First-principles data

| Compound | Symmetry | Method | Result |
|---|---|---|---|
| NiSbO2I | P2_1/m, No. 11 | r2SCAN+U+rVV10 shifted to the HSE06 gap | n_b(589 nm) 2.34; principal refractive index at 589 nm (axis inclined 26° to c) 2.48; refractive index at 589 nm in a direction 20° from the a axis 2.58 |
| La2SiO4(CN2) | P-1, No. 2 | r2SCAN shifted to the HSE06 gap | principal refractive index at 589 nm (axis inclined 34° to c) 1.83; refractive index at 589 nm in a direction 47° from the a axis 1.84; refractive index at 589 nm for light polarized at 41° to b 2.13 |
| Fr2GeP2 | Ibam, No. 72 | r2SCAN+rVV10 shifted to the HSE06 gap | a-axis refractive index at 589 nm 2.66; n_b(589 nm) 2.68; refractive index for 589 nm light polarised parallel to the c-axis 2.97 |
| NaCu2AsS4 | I-42m, No. 121 | r2SCAN shifted to the HSE06 gap | n_o(589 nm) 3.35; refractive index for 589 nm light polarised parallel to the c-axis 3.37 |
| CsSrHoCl6 | P312, No. 149 | r2SCAN+rVV10 shifted to the HSE06 gap | n_o(589 nm) 1.62; refractive index for 589 nm light polarised parallel to the c-axis 1.61 |
| RbMgFeF6 | Imma, No. 74 | r2SCAN+U shifted to the HSE06 gap | a-axis refractive index at 589 nm 1.45; n_b(589 nm) 1.44; refractive index for 589 nm light polarised parallel to the c-axis 1.45 |
| Bi2(SeO4)(TeO3)2 | C2/c | r2SCAN shifted to the HSE06 gap + SOC | refractive index at 589 nm in a direction 8° from the a axis 2.08; n_b(589 nm) 2.11; refractive index (589 nm, nearly ⊥ ab plane) 2.21 |
| RbNaLiAs | R3m, No. 160 | r2SCAN+rVV10 shifted to the HSE06 gap | n_o(589 nm) 2.71; refractive index for 589 nm light polarised parallel to the c-axis 3.24 |
| YGaF6 | C2/m | r2SCAN+rVV10 shifted to the HSE06 gap | n_b(589 nm) 1.46; principal refractive index at 589 nm (axis inclined 21° to c) 1.50; refractive index at 589 nm in a direction 32° from the a axis 1.53 |
| Ba8RhP3Cl4 | R-3m | r2SCAN+rVV10 shifted to the HSE06 gap | n_o(589 nm) 3.64; refractive index for 589 nm light polarised parallel to the c-axis 3.34 |
| CsSnBi | P6_3mc, No. 186 | r2SCAN shifted to the HSE06 gap + SOC | n_o(589 nm) 3.74; refractive index for 589 nm light polarised parallel to the c-axis 3.21 |
| Rb2Bi2S3F2 | C2/m, No. 12 | r2SCAN shifted to the HSE06 gap + SOC | principal refractive index at 589 nm (axis inclined 13° to c) 2.39; refractive index at 589 nm in a direction 21° from the a axis 3.69; n_b(589 nm) 4.28 |
| CsNa2CuBr4 | Cmcm | r2SCAN+rVV10 shifted to the HSE06 gap | a-axis refractive index at 589 nm 1.79; n_b(589 nm) 1.77; refractive index for 589 nm light polarised parallel to the c-axis 1.77 |
| FrYSe4 | P4/nbm, No. 125 | r2SCAN+rVV10 shifted to the HSE06 gap | n_o(589 nm) 3.03; refractive index for 589 nm light polarised parallel to the c-axis 2.39 |
| K2SrCeO4 | P2/m, No. 10 | r2SCAN shifted to the HSE06 gap | principal refractive index at 589 nm (axis inclined 40° to c) 1.78; n_b(589 nm) 1.87; refractive index at 589 nm in a direction 21° from the a axis 1.94 |
| CeFe2Cl8 | C2/m, No. 12 | r2SCAN+U+rVV10 shifted to the HSE06 gap | principal refractive index at 589 nm (axis inclined 15° to c) 1.83; n_b(589 nm) 1.92; refractive index at 589 nm in a direction 19° from the a axis 1.97 |
| Na2RhO2F | P-3m1, No. 164 | r2SCAN shifted to the HSE06 gap | n_o(589 nm) 2.19; refractive index for 589 nm light polarised parallel to the c-axis 1.87 |
| Na2Mn(AsO4)(CO3) | P2_1/m, No. 11 | r2SCAN+U shifted to the HSE06 gap | refractive index at 589 nm in a direction 11° from the a axis 1.65; n_b(589 nm) 1.88; principal refractive index at 589 nm (axis inclined 11° to c) 1.94 |
| CoGaTeO6 | C2/c | r2SCAN+U shifted to the HSE06 gap | n_b(589 nm) 2.47; refractive index at 589 nm in a direction 32° from the a axis 2.49; principal refractive index at 589 nm (axis inclined 33° to c) 2.60 |
| AgZn3(CO3)4 | C2, No. 5 | r2SCAN shifted to the HSE06 gap | refractive index at 589 nm in a direction 47° from the a axis 1.36; principal refractive index at 589 nm (axis inclined 26° to c) 1.59; n_b(589 nm) 1.59 |
| Tl3Ca2OsO6 | C2/m, No. 12 | r2SCAN shifted to the HSE06 gap | n_b(589 nm) 2.70; refractive index at 589 nm in a direction 9° from the a axis 2.72; refractive index (589 nm, nearly ⊥ ab plane) 3.06 |
| RbK2NaCl4 | Cmcm | r2SCAN+rVV10 shifted to the HSE06 gap | a-axis refractive index at 589 nm 1.55; n_b(589 nm) 1.55; refractive index for 589 nm light polarised parallel to the c-axis 1.54 |
| C8H20N2O4 | P-1, No. 2 | r2SCAN+rVV10 shifted to the HSE06 gap | principal refractive index at 589 nm (axis inclined 10° to c) 1.50; refractive index at 589 nm for light polarized at 50° to b 1.56; refractive index at 589 nm in a direction 37° from the a axis 1.64 |
| Ba2MgBiAs | Cmc2_1, No. 36 | r2SCAN+rVV10 shifted to the HSE06 gap | a-axis refractive index at 589 nm 3.48; n_b(589 nm) 4.02; refractive index for 589 nm light polarised parallel to the c-axis 4.18 |
| NdHO | P4/nmm, No. 129 | r2SCAN shifted to the HSE06 gap | n_o(589 nm) 2.16; refractive index for 589 nm light polarised parallel to the c-axis 2.13 |
| Na2V3O5(PO4)2 | Pccn, No. 56 | r2SCAN+U shifted to the HSE06 gap | a-axis refractive index at 589 nm 2.30; n_b(589 nm) 1.92; refractive index for 589 nm light polarised parallel to the c-axis 2.02 |
| ZnV3O8 | P2_1/m, No. 11 | r2SCAN+U shifted to the HSE06 gap | refractive index at 589 nm in a direction 15° from the a axis 2.23; n_b(589 nm) 2.29; principal refractive index at 589 nm (axis inclined 19° to c) 2.86 |
| BaEuI2Br2 | P2/c, No. 13 | r2SCAN+rVV10 shifted to the HSE06 gap | principal refractive index at 589 nm (axis inclined 40° to c) 1.83; n_b(589 nm) 1.85; refractive index at 589 nm in a direction 47° from the a axis 1.87 |
| Ba2NpO5 | C2/c, No. 15 | r2SCAN shifted to the HSE06 gap | refractive index for 589 nm light polarised parallel to the c-axis 1.93; n_b(589 nm) 1.98; refractive index at 589 nm normal to the bc plane 2.01 |
| Bi2ZnFeO6 | R3, No. 146 | r2SCAN+U shifted to the HSE06 gap | n_o(589 nm) 2.74; refractive index for 589 nm light polarised parallel to the c-axis 2.33 |
| Rb2Pa2O5F2 | I4/mmm, No. 139 | r2SCAN shifted to the HSE06 gap | n_o(589 nm) 1.81; refractive index for 589 nm light polarised parallel to the c-axis 1.72 |
| Y2Sc4Te9 | P-3c1, No. 165 | r2SCAN+rVV10 shifted to the HSE06 gap | n_o(589 nm) 4.28; refractive index for 589 nm light polarised parallel to the c-axis 4.07 |